We ran HSE06 ΔSCF on r2SCAN+rVV10 geometries on a C atom (in C2H6In; bonded to 3 H and In; one of 2 alike) of the adsorbed product of the step O-H* + InMe3 → O-InMe2* + CH4 on (10-10)-oriented AlN whose outermost Al atoms each carry one OH and whose outermost N atoms each carry one H (areal coverage of 1.08 per square nanometer) (remark: its lab check passed, but had no case like this; the surface is metastable, as it has a lower form; the product may have lower forms) and found that its core-level C 1s binding energy (from the vacuum level of the adsorbate-free surface, calibrated to one measured line) is 288.61 eV.
When a Ga_{Si}-V_{C} pair in 4H-SiC in #186 (4H polytype, charge 0, spin 1/2, on the hexagonal site of Si and the quasi-cubic site of C, about Cs symmetry, nucleus: C with 4 Si at 1.87 to 1.89 Å, 4.88 Å from the atom with the most spin, mean of 2 alike) is calculated with DD-PBE0 on HSE06 geometries, the isotropic ¹³C hyperfine coupling a is 24.0 MHz, the axial ¹³C hyperfine coupling b (A∥ = a + 2b) is 2.85 MHz and the net spin on the atom (in its Voronoi cell) is 0.032 electrons.
We ran harmonic transition-state theory on rev-vdW-DF2 on the surface step MoCl4* + H* ⟶ MoCl3* + HCl* on Mo5Si3(110) terminated by Si (remark: this method missed its lab check on barriers; a bond is so stretched that an adsorbate may be little more than its pieces; the barrier may be far too high, as the path may not begin at the reactant's lowest pose; the path may not begin at the reactant's pose; only an estimate, as no saddle converged; further bonds break past the saddle) and found that its log10 of the forward rate constant in s⁻¹ (200 °C, per site at unit coverages) is -7.8, its log10 of the forward rate constant in s⁻¹ (300 °C, per site at unit coverages) is -4.0 and its log10 of the forward rate constant in s⁻¹ (400 °C, per site at unit coverages) is -1.4.
We ran rev-vdW-DF2 on the band of the bend of OH bonded to Ga (one mode per cell) at the reacting site before the step O-H* + SiH3(NiPr2) → O-SiH3* + HNiPr2 on amorphous InGaZnO4 with a surface OH density of 6.9 nm⁻² (computational cell 1.2 nm² in area) (remark: such values missed their lab check in r2SCAN+rVV10; one small patch, and a learned potential made the glass) and found that its harmonic wavenumber is 872 cm-1.
We ran r2SCAN+rVV10 on a gain peak (mostly the Si-O stretch of O bonded to Hf and Si; the higher in wavenumber of 2 such) in the infrared difference spectrum (after less before, reacting groups only, field normal to the surface, 20 cm-1 line width) of the step (O)2HfCl2* + H2O → (O)2HfCl(OH)* + HCl (earlier: HfCl4 binds at O-H and loses Cl as HCl, then the grafted group loses Cl as HCl to another O-H) on amorphous SiO2 with 4.1 OH per nm² (1.5 nm² cell) (remark: not checked against measurements; one small patch, and a learned potential made the glass; the product may have lower forms) and found that its infrared intensity gained (per cell, as that of one line of the same height) is 94 km/mol.
When a Ga atom (bonded to 4 O; 2.95 Å from the defect) at an O vacancy (charge +2; the missing O was bonded to 2 In and 2 Ga; nearest metals Ga at 2.2 Å, In at 2.4 Å, In at 2.5 Å, Ga at 3.0 Å and Ga at 3.3 Å) in non-crystalline In–Ga–Zn oxide with [In]:[Ga]:[Zn] = 2:3:1 is calculated with r²SCAN (remark: such values missed their lab check; a learned potential made the glass), the quadrupole coupling C_Q of ⁷¹Ga is 21.7 MHz and the field-gradient asymmetry η is 0.57.
When the near-interfacial B_Si defect with H incorporated in HfO2-on-Si(001) (d = 3.1 Å into Si, interface 1: upper Si(001)/HfO2) is calculated with HSE06 (remark: one site in one model; the passivant doesn't stay bonded at the defect; its depth differs with its charge; not checked against measurements), the binding energy (positive if bound) relative to a free H atom (charge 0 before and after) is 2.60 eV, the binding energy (positive if bound) relative to a free H atom (Fermi level at the VBM of Si) is 2.60 eV, the binding energy (positive if bound) relative to a free H atom (Fermi level at mid-gap of Si) is 2.16 eV and the binding energy (positive if bound) relative to a free H atom (Fermi level at the CBM of Si) is 1.60 eV.
When W_{i} in orthorhombic Sb2Se3 (using elemental reference phases for the atomic chemical potentials) is calculated with HSE06 (remark: a lower state may be missing; an unsure finite-size correction; a hybrid suits this metal reservoir poorly; not checked against measurements), the formation energy with Fermi level at valence band top (charge +6) is -1.69 eV.
We ran RPBE on Cl_Si at the coincidence interface of tetragonal MoSi2(110) with elemental Ru(0001) (area per solute 1.24 nm², surface cell ratio 7:19, relative rotation 4.2°, residual Ru strain 1.6% / 1.3%) (remark: the same calculation in r2SCAN missed its lab check; an idealized interface, with no sites tried inside the Ru; the conductor would break within itself first) and found that its Rice-Wang change in the work of separation per solute atom (negative if embrittling) (solute on the Ru fracture surface) is -3.47 eV.
When the second transition state in the aqueous cleavage of the Si-O bond of Si(OH)3-OSi(NH2)3 (a cluster model of silicon oxynitride) by HF2⁻ (3 further explicit waters, etchant at 1 mol/L, associative path; at this point: Si-O breaks) is calculated with B3LYP-D4/C-PCM, the Si-O distance (bond to the leaving group) is 2.311 Å and the magnitude of the imaginary frequency is 154 cm-1.
When a surface Hf atom (bonded to 5 O, and to F of the adsorbate; 0.9 Å below the adsorbate-free surface's top heavy atom) beside intact adsorbed CHF3 on bare m-HfO2(001) surface (areal coverage of 0.95 per square nanometer) is calculated with r2SCAN+rVV10 (remark: the surface is metastable, as it has a lower form; a bond of the surface opens), the shortest bond length Hf-O is 1.96 Å, the longest bond length Hf-O is 2.12 Å and the bond length Hf-F (to the adsorbate) is 2.60 Å.
We ran r²SCAN on migration of the tungsten interstitial in TaB2 in #191 and found that its magnetic moment of W (in the lowest state) is 0 μB, its relaxation volume (in the lowest state) is 29.2 Å³ and its shortest W-B distance (in the lowest state) is 2.02 Å.
We ran r²SCAN on decohesion at a (111) layer of scandium atoms substituting for cobalt in CoSi2 in #225 (fluorite-type structure, 2.05 Sc per nm² (1 per 4 primitive surface cells), charge-neutral cell, cleaved between atomic planes 1.53 Å apart, Si-terminated on both sides) and found that its traction (at a rigid opening of 0.25 Å) is 24.1 GPa, its traction (at a rigid opening of 0.45 Å) is 28.0 GPa, its traction (at a rigid opening of 0.65 Å) is 25.3 GPa, its traction (at a rigid opening of 0.9 Å) is 19.2 GPa, its traction (at a rigid opening of 1.4 Å) is 7.00 GPa and its traction (at a rigid opening of 2.2 Å) is 2.05 GPa.
We ran HSE06 on Ga_Hf near the a-HfO2/a-InGa3Zn2O8 interface (2.6 Å into the amorphous HfO2 from interface 2, at a site bonded to 6 O, Fermi level at the VBM of amorphous InGa3Zn2O8, against α-Ga and hcp Hf) (remark: one site in one model; a hybrid's energy for a metal is a doubtful reference; not checked against measurements) and found that its formation energy (charge -1) is 7.70 eV.
We ran PBEsol on r2SCAN geometries on Ni_{Os} in OsAl in #221 (remark: not checked against measurements) and found that its solution energy (against bulk Ni and bulk Os) is -0.59 eV.
When the reaction Rh(C2H4)2(acac)* → Rh(C2H4)(acac)* + C2H4* on Rh(111) precovered with 23.5 B per nm² (1.57 nm² cell, acac: acetylacetonate) is calculated with harmonic transition-state theory on rev-vdW-DF2 (remark: this method missed its lab check on clean surfaces' barriers; an adsorbed state may be short-lived; the layer has a lower arrangement that the search missed; the surface itself rearranges; the search may have missed a lower arrangement of the layer; may be too fast, as any rise to the separated fragments isn't counted), the log10 of the forward rate constant in s⁻¹ (200 °C) is 10.0, the log10 of the forward rate constant in s⁻¹ (300 °C) is 10.6 and the log10 of the forward rate constant in s⁻¹ (400 °C) is 11.0.
We ran transition-state theory with Eckart tunneling on ωB97M-V//ωB97X-D3(BJ) on the gas-phase silylation reaction Co(acac)2 + SiH2Cl2 ⟶ Co(SiHCl2)(acac) + H(acac) (Hacac: acetylacetone (enol), acac: acetylacetonate) (remark: not checked against measurements) and found that its log10 of the reaction probability per collision (100 °C, high-pressure limit) is -25.6, its log10 of the reaction probability per collision (200 °C, high-pressure limit) is -21.3, its log10 of the reaction probability per collision (300 °C, high-pressure limit) is -18.5 and its log10 of the reaction probability per collision (400 °C, high-pressure limit) is -16.5.
We ran LDA on PBEsol geometries on a random distribution of Sn on the Al sublattice of NiAl in #221 (24% of Al sites, equivalent to 11.8 per 100 total lattice sites) and found that its density of states at the Fermi level is 0.34 states/(eV atom).
We ran r2SCAN+rVV10 on β-Si3N4(0001) terminated with 6.0 NH2 and 6.0 NH per nm², at an adsorbed HF coverage of 0.7 per nm² (periodic surface cell, 1.50 nm² in area) and found that its mean Bader charge (added F bonded to 1 Si) is -0.89 e and its mean F-Si bond length (added F bonded to 1 Si) is 1.612 Å.
We ran dielectric-dependent r2SCAN hybrid on r2SCAN geometries on substitutional Mn on the Si site at a perfect 60° dislocation in Si in #227 (Burgers vector 1/2⟨110⟩, line along ⟨110⟩, glide plane (111), core structure: glide set, with a 5/7 ring and its core atoms paired along the line, one defect per 15.4 Å of line) (remark: the same calculation in r2SCAN missed its lab check) and found that its binding energy to the dislocation (positive if they attract, charge 0) is 1.42 eV.
When the decomposition of surface-bound MoI4 to surface-bound MoI3 and I on Mo(110) with 23.2 coadsorbed B atoms per nm² (slab area 1.12 × 10⁻¹⁴ cm² per cell) is calculated with optB88-vdW//rev-vdW-DF2 (remark: the same calculation in rev-vdW-DF2 missed its lab check on clean surfaces' barriers; the saddle is mainly another motion than the bond's breaking), the activation barrier from the adsorbed reactant is 0.08 eV and the energy of the transition state relative to the gas-phase reactant is -3.91 eV.
When a perovskite (BaZrO3)_8 cell with 1 O missing and Ba occupying 1 of the Zr positions (lowest-energy configuration found, zero stress, space group P1, pseudocubic axes a ≤ b ≤ c, single-domain response at 0 K and constant strain) is calculated with LDA (remark: the same calculation in r2SCAN+rVV10 missed its lab check; the cell is polar, so this may be a frozen ferroelectric's response), the lowest principal static permittivity is 30.9, the middle principal static permittivity is 37.5 and the highest principal static permittivity is 44.1.
We ran RPBE//rev-vdW-DF2 on the conversion of adsorbed CH3NC(CH3)NCH and adsorbed oxygen into adsorbed CH3NC(CH3)NC and adsorbed OH on Co(0001) (remark: not checked against measurements) and found that its reaction energy (each species adsorbed separately) is -0.10 eV.
We ran HSE06 ΔSCF on an O atom (bonded to 3 Hf at 2.01 to 2.11 Å; 2.5 Å from the defect's centre; 4.5 Å into the amorphous HfO2 from the SiO2/HfO2 interface nearest the channel's upper face) at an O vacancy (charge 0; 3.5 Å into the amorphous HfO2 from the SiO2/HfO2 interface nearest the channel's upper face) in a stack of HfO2 on Si(001) with an interfacial SiO2 layer (remark: atoms' shifts narrowly missed their lab check; one small model of the interface; includes this model's interface dipole) and found that its core-level O 1s binding-energy shift (relative to the mean line inside the amorphous SiO2 on the channel's upper face without the defect) is -1.48 eV.